## La3ZnAlS7 (space group P63, hexagonal), nitrogen dopant on a sulfur site, Wyck. 2b, frac. coords. 1/3 2/3 0.78
HSE06 results
transition level above valence band (+3/0): 0.45 eV
transition level below conduction band (+3/0): 2.86 eV
transition level above valence band (0/-1): 0.53 eV
transition level below conduction band (0/-1): 2.78 eV